HSE gives a vacancy on the hafnium sublattice in hafnium dioxide in Pca2₁ (charge -3, spin 1/2, about C1 symmetry, nucleus: O with 4 Hf at 2.16 to 2.27 Å and 1 O at 2.20 Å, 2.2 Å from the atom with the most spin) (remark: this charge is never the stable one; the electron may be partly the host's own) a p-orbital spin population in the atom's PAW sphere of 0.151 electrons. HSE06 on r2SCAN geometries predicts that an In atom (bonded to 4 O; to 5 O without the defect; 2.28 Å from the defect) at an O vacancy (charge 0; the missing O was bonded to 2 In and 2 Zn; nearest metals In at 1.6 Å, Zn at 1.8 Å, Zn at 2.1 Å, In at 2.3 Å and Ga at 3.7 Å) in amorphous 5:1:6 indium-gallium-zinc oxide (remark: such values missed their lab check, which had only other elements; a learned potential made the glass) has a C_Q (e²qQ/h) of ¹¹⁵In of 235 MHz. PBE0-D3(BJ)/SMD//B3LYP-D4 gives Si–Ge bond cleavage in Si(GeH₃)F₂-GeH₃ (a cluster model of SiGe) by OH⁻ in aqueous solution (3 added explicit waters, c(etchant) = 1 mol/L, along the associative path) (remark: this method missed its lab check; in ωB97M-V/SMD it lies below a neighboring minimum, so is no barrier from that side) a G_rel of the 1st TS (Si–O formation with 2-fold H transfer, 25 °C, separated reactants as reference) of 38.5 kJ mol⁻¹. r2SCAN on HSE06 geometries predicts that an iridium-on-silicon substitution in quartz (silicon dioxide) in P3₂21 (charge +2, spin 1/2, about C2 symmetry, nucleus: O with 1 Si at 1.74 Å and 1 Ir at 1.77 Å, 1.77 Å from the atom with the most spin, mean of 2 alike) (remark: in a test radical the isotropic part was over 25% off the all-electron value) has an isotropic part of the ¹⁷O hyperfine tensor of -15.1 MHz and a ¹⁷O anisotropic hfi parameter (A∥ − a)/2 of -21.3 MHz. transition-state theory on r2SCAN+rVV10 gives one Kr atom in amorphous sp²-bonded BN (at one cell's bottleneck, in a ring of 7 B and 7 N atoms, centred 0.92 Å from the nearest atom of the undisturbed glass, closest contact Kr to B 1.93 Å) (remark: not checked against measurements; the glass is a bond-switching model; bonds of the glass change; uncertain by an order of magnitude or more; a real film may be far more permeable) a base-10 logarithm of the gas permeability of that cell in mol/(m·s·Pa) at 25 °C in the dilute limit of -124.1, a base-10 logarithm of the gas permeability of that cell in mol/(m·s·Pa) at 200 °C in the dilute limit of -83.7 and a base-10 logarithm of the gas permeability of that cell in mol/(m·s·Pa) at 400 °C in the dilute limit of -63.2. ωB97X-D3(BJ) gives gaseous ZnMe(NEt2) (name: (diethylamido)(methyl)zinc) a ZPVE of 4.747 eV. HSE predicts that amorphous In-Zn-O (In:Zn = 1:2) containing one interstitial O₂ molecule (remark: a learned potential made the glass; not checked against measurements, and a related check on crystals missed) has a standard deviation σ of the (0/-2) transition energy level over sites adjoining voids of 0.11 eV, a standard deviation σ of the (0/-1) transition energy level over sites adjoining voids of 0.17 eV and a standard deviation σ of the (-1/-2) transition energy level over sites adjoining voids of 0.29 eV. r2SCAN+rVV10 gives wurtzite GaN with Zn on 8.33% of the cation sites and Ge on 8.33% of the cation sites (stress-free, one quasi-random Ga40Zn4Ge4N48 cell) (remark: not checked against measurements) a static dielectric tensor component ε_11 = ε_22 at constant strain (3 ∥ c) of 9.85 and a static dielectric tensor component ε_33 at fixed strain of 10.96. r²SCAN gives a Ga atom (neighbours O at 1.81, 1.84, 1.85 and 1.90 Å; nearest metal Zn at 3.05 Å; 3.14 Å from the defect) at interstitial H (charge 0; as H on metal; nearest metals Zn at 1.7 Å, In at 2.2 Å, Ga at 2.7 Å, Ga at 3.1 Å and Ga at 3.2 Å) in a-InGaZnO₄ (remark: a learned potential made the glass; the structure isn't a minimum in HSE06; this form is never the stable one in HSE06) a l = 0 component of the spin population in the atom's PAW augmentation sphere of -0.002 electrons, a p-orbital spin population in the atom's PAW sphere of -0.003 electrons and a d component of the site-projected spin magnetisation (PAW sphere) of 0.002 electrons. rev-vdW-DF2 predicts that an ordered monolayer of the phosphonic acid C12H11O3P (R-PO(OH)2 → RPO3H* + ½ H2, R = biphenyl-4-yl) on bare W(110) surface (3.54 molecules/nm², 1 per cell) has a ⟨N_bonds⟩ (molecule–surface) of 2 per molecule and a mean d(O_mol–W_surf) of 2.13 Å. r²SCAN predicts that wurtzite Al₀.₆₇Sc₀.₃₃N doped with 12.5% La on the cation sites (zero pressure, one Al₂₆Sc₁₆La₆N₄₈ SQS) has a static dielectric tensor component ε_11 = ε_22 at constant strain (3 ∥ c) of 12.13 and a static dielectric tensor component ε_33 at fixed strain of 15.89. RPBE//rev-vdW-DF2 gives zirconium monobromide in R3̄m (remark: not checked against measurements) an E_f (from solid Zr and Br₂ gas) of -1.0 eV atom⁻¹. rev-vdW-DF2 gives the elementary step *RuCl₂(CO)₃ + *SiCl₃ → *RuCl(CO)₃ + *SiCl₄ on the Ru–Si-terminated RuSi(110) surface (CsCl structure) (remark: this method missed its lab check; only an estimate, as no saddle converged; further bonds break past the saddle; the top lies below the separated reactants or products) a transition-state energy relative to the separately adsorbed reactants of 0.44 eV. HSE06 on r2SCAN geometries gives an O atom (bonded to 2 In and 1 Ga; to 3 In and 1 Ga without the defect; 2.41 Å from the defect) at an O vacancy (charge +2; the missing O was bonded to 2 In and 1 Ga; nearest metals Ga at 2.5 Å, In at 2.5 Å, In at 2.6 Å, Ga at 2.7 Å and In at 3.4 Å) in amorphous InGaO_x (In/Ga = 1/1) (remark: such values missed their lab check; a learned potential made the glass) a ¹⁷O quadrupole coupling C_Q (eQV_zz/h) of 5.44 MHz. HSE06 band edges on the r2SCAN+rVV10 line-up gives a wurtzite-type AlN(0001) capacitor with Si-terminated NiSi₂(111) electrodes at zero bias (abrupt single-domain model, 8 cation planes across the film, NiSi₂ (Fm-3m fluorite) lattice-matched to the film by strain) (remark: this method missed its lab check; the electrode is strained by up to 5.8%; an electrode reconstructed) an n-type SBH (polarization away from the interface) of 1.94 eV, a Φ_n (P pointing toward the interface) of 2.96 eV, a hole barrier height for polarization directed away from the interface of 3.76 eV and a φ_Bp at the interface where P points from the film into the electrode of 2.74 eV. DD-r2SCAN gives a selenium-on-nitrogen substitution in β-silicon nitride (3-fold Si-coordinated N site, mean distance 1.73 Å, total magnetic moment 1 μB for q = +2 and 0 μB for q = +1, metastable configuration for q = +1) (remark: such values missed their lab check) a lattice relaxation energy in charge state +2, starting from the relaxed structure of charge state +1 of 0.75 eV, a Huang–Rhys factor S for relaxation in charge state +2 from the geometry of charge state +1 of 11, an effective phonon energy at charge +2, +2/+1 configuration coordinate of 56 meV, a lattice relaxation energy in charge state +1, starting from the relaxed structure of charge state +2 of 0.87 eV, a Huang–Rhys factor S for relaxation in charge state +1 from the geometry of charge state +2 of 13 and an effective phonon energy at charge +1, +2/+1 configuration coordinate of 61 meV. harmonic transition-state theory on RPBE//rev-vdW-DF2 predicts that the reaction SiFN(CH3)2* → N(CH3)2* + SiF* on Ni/Si-terminated NiSi(111) has a log10 of the reverse reaction rate per site in s⁻¹ at unit coverages and 300 °C of 2.8. optB88-vdW//rev-vdW-DF2 predicts that the reaction [IrCl3]2(g) → 2 Ir(s) + 3 Cl2(g) (remark: this method missed its lab check, putting depositions too far uphill) has a reaction energy (electronic) of 1.65 eV, a reaction free energy at 200 °C with each gas at 1 bar of 0.41 eV, a reaction free energy at 300 °C with each gas at 1 bar of 0.17 eV and a reaction free energy at 400 °C with each gas at 1 bar of -0.07 eV. r2SCAN-D4//PBE0-D3(BJ) predicts that the gas-phase reaction SEt2 → SHEt + C2H4 (remark: not checked against measurements) has an enthalpy of activation at 298 K (one step) of 250.2 kJ mol⁻¹. transition-state theory on rev-vdW-DF2//r2SCAN+rVV10 gives bis(ethylcyclopentadienyl)ruthenium adsorbed on a full inhibitor layer of acetic acid (bound by AcOH → C2H3O* + O* + ½ H2; 3.9 per nm²), less one molecule per cell, on clean Mo(110) surface (1.54 nm² supercell, gas pressure 10 Pa) (remark: not checked against measurements; with estimated vibrations) a lg θ_eq for molecular adsorption at 250 °C, with no reactions considered of -5.1. PBEsol ΔSCF on r2SCAN+rVV10 geometries gives a Cl atom (in Cl3Hf; bonded to Hf, and to In of the surface) of the adsorbed product of the step HfCl4 → HfCl3* + Cl* on In₂O₃(111) (bixbyite, clean surface) (surface coverage 0.56 nm⁻²) (remark: not checked against measurements; the product may have lower forms) a Cl 2p3/2 CLS vs. Hf-bonded Cl in gas-phase HfCl₄ of -2.56 eV. ωB97M-V//ωB97X-D3(BJ) predicts that gaseous Sn(OH)(OiPr) (name: hydroxo(isopropoxo)tin) (remark: not checked against measurements) has an ionisation energy (vertical) of 9.41 eV, an ionization energy (adiabatic) of 8.78 eV, an electron affinity (vertical) of 0.37 eV, an electron affinity E(optimized neutral) − E(optimized anion) of 0.62 eV and a negative-ion vertical detachment energy of 0.97 eV. r2SCAN on r2SCAN+rVV10 geometries gives the reaction P-O + H2 → P-H + H-O of one molecule with one P-O bond in phosphosilicate glass (PSG) with P:Si = 1:8 (Si₃₂P₄O₇₄ model) (single representative site, bond length 1.57 Å, bond angle 153° at the leaving O, nearest neighbors 4 O for the attacked P and 1 P and 1 Si for the leaving O) (remark: not checked against measurements; the glass is a bond-switching model) an energy of the molecular precursor state relative to the gas-phase molecule plus the empty glass of -0.04 eV. ωB97M-V//ωB97X-D3(BJ) predicts that the gas-phase ion-pair dissociation e⁻ + AlHCl₂ → AlHCl⁺ + Cl⁻ + e⁻ (remark: not checked against measurements) has a thermochemical onset at 0 K of 8.85 eV. r2SCAN with semicore states gives an In atom (bonded to 6 O at 2.06 to 2.64 Å) in amorphous In-Ga-Zn oxide (In:Ga:Zn = 2:2:1) (defect-free, quenched sample 6) (remark: such values missed their lab check, which had only other elements; a learned potential made the glass) a C_Q (e²qQ/h) of ¹¹⁵In of -165 MHz. r2SCAN+rVV10 gives a Pca2_1 ZrO₂ (111) slab in vacuum (5 cation layers) (polar axis ∥ c, 1×2 cell (92 Å²), OH⁻ adsorption on the (+) face and H⁺ adsorption on the (−) face, 1 each per cell) (remark: not checked against measurements; sensitive to the arrangement of H; the k-mesh can miss a band edge) an electron affinity of the P+ face measured from the bulk E_C of 2.17 eV and a bulk-referenced electron affinity (negative polarization face) of 2.91 eV. r²SCAN predicts that a Ga atom (neighbours O at 1.88, 1.92, 1.96, 1.97 and 1.98 Å; nearest metal Ga at 2.87 Å; 4.31 Å from the defect) at an O vacancy (charge +1; the missing O was bonded to 3 In; nearest metals In at 2.0 Å, In at 2.2 Å, In at 2.8 Å, Ga at 3.3 Å and Ga at 3.9 Å) in amorphous 1:2:1 indium-gallium-zinc oxide (remark: not checked against measurements; a learned potential made the glass; this method's Ga and In couplings were 30 to 70% too small in two measured radicals; the isotropic part lacks core polarization; this form is never the stable one in HSE06) has an isotropic ⁶⁹Ga hyperfine interaction A_iso of 82.7 MHz, a ⁶⁹Ga principal hyperfine coupling (smallest in magnitude) of 81.2 MHz, a ⁶⁹Ga hyperfine principal value (intermediate in magnitude) of 82.0 MHz and a principal ⁶⁹Ga HFCC (largest in magnitude) of 84.8 MHz. r²SCAN predicts that a Ge DB backed by three Ge atoms near the Ge(001)/GeO₂ interface (1.5 Å into the Ge from interface 2, total charge +1, reaction: Ge-H + H in a bond of the channel → bare Ge + H2) (remark: one path at one site in one model; the reactants have a lower arrangement; only H's modes are counted; not checked against measurements) has a ΔE_ZPE‡ (forward, H) of -0.063 eV, a ZPE(TS) − ZPE(initial state), D isotope of -0.045 eV, a ZPE correction to the reverse activation energy (H) of -0.079 eV, a ΔZPE of the reverse barrier with deuterium of -0.056 eV, a zero-point vibrational energy (ZPVE) correction to the energy of reaction, with H of 0.016 eV and a zero-point energy contribution to ΔE of reaction, with deuterium of 0.012 eV. PBE0-D3(BJ)//ωB97X-D3(BJ) predicts that the gas-phase ion-pair formation e⁻ + CH2CHO → CH2=C=O⁺ + H⁻ + e⁻ (parent molecule: vinoxy radical) (remark: not checked against measurements) has a thermochemical onset at 0 K of 10.49 eV. r2SCAN+rVV10 gives SrHfO₃ perovskite with 2 Nb on Hf sites and 1 strontium vacancy per 8 f.u. (stress-free P1 structure, lowest-energy arrangement identified) (remark: not checked against measurements) a maximum O displacement from the ideal position of 0.45 Å. r2SCAN ΔSCF on r2SCAN+rVV10 geometries predicts that a Si atom (in H8NSi3; bonded to 3 H and N; one of 2 alike) of reacted trisilylamine (split into H8NSi3 (on Al and O) and H (on Al)) on pristine α-Al₂O₃(0001) (surface coverage 0.73 nm⁻²) (remark: its lab check passed, but had no case like this; other products may be lower) has a binding energy E_b of the silicon 2p3/2 level with respect to the vacuum level of the surface without adsorbates (calibrated to one measured line) of 105.68 eV. transition-state theory on rev-vdW-DF2//r2SCAN+rVV10 (no better than guessing on published processes) predicts that the initial uptake of MoCl5 after the inhibitor imidazole (100 Pa; a layer with a one-molecule gap in each cell wherever it stays) on Mo(110) (bare) against a-Si₃N₄ terminated by NH₂ at 4.3 per nm² and NH at 4.3 per nm² (precursor gas at 10 Pa) (remark: this method missed its lab check on sticking probabilities; first steps on ideal surfaces, not a film's selectivity; one patch of a glass that a learned potential made; the slab has a lower form; this approach missed its lab check on selectivity; uptake on Mo(110) may be too high; uptake on Si3N4 is rough) has a base-10 logarithm of the uptake rate on Mo(110) relative to Si₃N₄ at 250 °C of 0.0 and a base-10 logarithm of the uptake rate on Mo(110) relative to Si₃N₄ at 400 °C of 0.5.